Computed values

At the PBE level, EuF2 (europium difluoride) (Fm-3m) shows a mass density of 6.21 g/cm^3, an energy above the convex hull of competing phases of -553 meV/atom, an atomization energy per atom of 5.18 eV atom⁻¹ and an electronic DOS g(EF) of 0.15 per eV per atom. In experiments on it, the density is 6.5 g/cm³ (cubic). At the r²SCAN+rVV10 level, GeNa2Pt (P63/mmc) shows a mass density of 6.28 g/cm^3, an atomization energy per atom of 3.43 eV atom⁻¹ and an electronic DOS g(EF) of 0.463 per eV per atom. At the r²SCAN+rVV10 level, AuGaTe2 (I-42m) shows a mass density of 6.95 g/cm^3, an energy above the convex hull of competing phases of 55 meV/atom and an atomization energy per atom of 3.17 eV atom⁻¹. According to r2SCAN, BF5Li2 (I41/amd) has a mass density of 2.51 g/cm^3, an energy above the convex hull of competing phases of 29 meV/atom and an atomization energy per atom of 4.86 eV atom⁻¹. At the r2SCAN level, NiTaV (Cmcm) shows a mass density of 11.58 g/cm^3, an energy above the convex hull of competing phases of 29 meV/atom, an atomization energy per atom of 5.96 eV atom⁻¹ and an electronic DOS g(EF) of 0.88 per eV per atom. According to PBE, SiP2O7 (silicon pyrophosphate) (P63/m) has a mass density of 2.79 g/cm^3, an energy above the convex hull of competing phases of -23 meV/atom and an atomization energy per atom of 5.61 eV atom⁻¹. Experimentally, SiP2O7 (AIII, monoclinic, P21/c) has a density of 3.046 g/cm³ (single crystal, X-ray density, X-ray diffraction). At the r²SCAN+rVV10 level, Ag2Cs2S4Ti (P42/mcm) shows a mass density of 4.46 g/cm^3, an energy above the convex hull of competing phases of -53 meV/atom and an atomization energy per atom of 3.99 eV atom⁻¹. At the r²SCAN+D3 level, HfNI (hafnium nitride iodide) (R-3m) shows a mass density of 8.56 g/cm^3 and an energy above the convex hull of competing phases of 45 meV/atom.